## methylated a-SiO2 representing SiOCH, with surface densities of 2.8 nm⁻² for Si-CH3 and 1.4 nm⁻² for OH, tricarbonyl(trimethylenemethane)ruthenium adsorbed on a full inhibitor layer of (dimethylamino)dimethyl(3,3,3-trifluoropropyl)silane (bound by SiMe2(C2H4CF3)(NMe2) + H* → SiC5H10F3* + C2H7N; 0.7 per nm²), cell footprint 1.45 nm²
transition-state theory on HSE06-D3(BJ)//r2SCAN+rVV10 results
remark: not checked against measurements; one patch of a glass that a learned potential made; the slab may have a lower form; with estimated vibrations
Arrhenius E_a for molecular desorption at 250 °C: 0.52 eV
log10 of the molecular desorption rate constant in s⁻¹ at 150 °C: 11.4
log10 of the molecular desorption rate constant in s⁻¹ at 250 °C: 12.6

## amorphous Al2O3 surface bearing 7.2 OH groups per nm², Mo(C6H6)2 adsorbed on a full inhibitor layer of (dimethylamino)trimethylsilane (bound by SiMe3(NMe2) + H* → SiC3H9* + C2H7N; 2.7 per nm²), less one molecule per cell,, cell footprint 1.11 nm²
transition-state theory on HSE06-D3(BJ)//r2SCAN+rVV10 results
remark: not checked against measurements; a structure isn't fully relaxed; one patch of a glass that a learned potential made; the slab has a lower form; with estimated vibrations
Arrhenius E_a for molecular desorption at 250 °C: 0.98 eV
log10 of the molecular desorption rate constant in s⁻¹ at 150 °C: 4.8
log10 of the molecular desorption rate constant in s⁻¹ at 250 °C: 7.0
log10 of the molecular desorption rate constant in s⁻¹ at 350 °C: 8.5

## pristine W(110), MoCl5 adsorbed on a full inhibitor layer of diethyl sulfide (bound by Et2S → C2H5S* + C2H5*; 2.7 per nm²), cell footprint 1.48 nm²
transition-state theory on r2SCAN+rVV10 results
remark: not checked against measurements; the inhibitors move aside, over an unknown barrier; with estimated vibrations
Arrhenius E_a for molecular desorption at 400 °C: 3.88 eV
log10 of the desorption prefactor of the molecularly adsorbed species in s⁻¹ at 400 °C: 18.7
log10 of the molecular desorption rate constant in s⁻¹ at 250 °C: -18.8
log10 of the molecular desorption rate constant in s⁻¹ at 400 °C: -10.4
log10 of the molecular desorption rate constant in s⁻¹ at 550 °C: -5.1

## amorphous Si3N4 with 4.3 NH2 and 4.3 NH per nm², tetrakis(tert-butoxo)hafnium adsorbed on a full inhibitor layer of acetic acid (bound by AcOH + NH2* → C2H3O2* + NH3; 4.3 per nm²), 1.16 nm² cell
transition-state theory on HSE06-D3(BJ)//r2SCAN+rVV10 results
remark: not checked against measurements; crowded by its periodic images; one patch of a glass that a learned potential made; the slab has a lower form; with estimated vibrations
Arrhenius E_a for molecular desorption at 250 °C: 0.84 eV
log10 of the molecular desorption rate constant in s⁻¹ at 150 °C: 10.8
log10 of the molecular desorption rate constant in s⁻¹ at 250 °C: 12.7